First-principles data

SrAu9Sn2 (space group No. 166)
functional: DFT-r2SCAN
Au 5d electron count per atom (filled states): 9.8
centre of gravity of the occupied Au 5d states with respect to the Fermi energy: -4.53 eV
Sn 5s electron count per atom (filled states): 1.8
centre of gravity of the occupied Sn 5s states with respect to the Fermi energy: -6.56 eV
Sn 5p electron count per atom (filled states): 2.6
centre of gravity of the occupied Sn 5p states with respect to the Fermi energy: -3.34 eV

Rb3Ag2ZnF9 (space group P-3m1)
functional: DFT-r2SCAN
F 2p electron count per atom (filled states): 5.7
barycentre of the filled part of the F 2p band referenced to the valence band edge Ev: -3.49 eV

Au3Sn3Sb (space group No. 11)
functional: DFT-r2SCAN
Sb 5s electron count per atom (filled states): 1.8
centre of gravity of the occupied Sb 5s states with respect to the Fermi energy: -9.15 eV
Sb 5p electron count per atom (filled states): 3.3
centre of gravity of the occupied Sb 5p states with respect to the Fermi energy: -2.83 eV

InTaVO6 (space group No. 15)
functional: r2SCAN+U
In 5s electron count per atom (filled states): 0.5
barycentre of the filled part of the In 5s band referenced to the valence band edge Ev: -6.40 eV
In 5p electron count per atom (filled states): 0.7
barycentre of the filled part of the In 5p band referenced to the valence band edge Ev: -4.98 eV
Ta 5d electron count per atom (filled states): 2.3
barycentre of the filled part of the Ta 5d band referenced to the valence band edge Ev: -4.94 eV

Rb8I3BrCl4 (space group No. 166)
functional: r2SCAN+rVV10
Rb 4p electron count per atom (filled states): 6.0
barycentre of the filled part of the Rb 4p band referenced to the valence band edge Ev: -9.32 eV
I 5p electron count per atom (filled states): 5.7
barycentre of the filled part of the I 5p band referenced to the valence band edge Ev: -0.42 eV
Br 4p electron count per atom (filled states): 5.8
barycentre of the filled part of the Br 4p band referenced to the valence band edge Ev: -0.78 eV

BiRe3O12 (space group No. 161)
functional: DFT-r2SCAN
Bi 6s electron count per atom (filled states): 1.8
barycentre of the filled part of the Bi 6s band referenced to the valence band edge Ev: -7.29 eV
Bi 6p electron count per atom (filled states): 1.0
barycentre of the filled part of the Bi 6p band referenced to the valence band edge Ev: -4.39 eV
Re 5d electron count per atom (filled states): 3.9
barycentre of the filled part of the Re 5d band referenced to the valence band edge Ev: -4.20 eV

Ba2LaMoO6 (space group No. 12)
functional: r2SCAN+U
Mo 4d electron count per atom (filled states): 3.4
barycentre of the filled part of the Mo 4d band referenced to the valence band edge Ev: -4.64 eV
O 2p electron count per atom (filled states): 4.9
barycentre of the filled part of the O 2p band referenced to the valence band edge Ev: -3.16 eV

C36 ScFe2 (space group P63/mmc)
functional: DFT-r2SCAN
Sc 3d electron count per atom (filled states): 2.0
centre of gravity of the occupied Sc 3d states with respect to the Fermi energy: -1.42 eV
Fe 3d electron count per atom (filled states): 6.8
centre of gravity of the occupied Fe 3d states with respect to the Fermi energy: -1.99 eV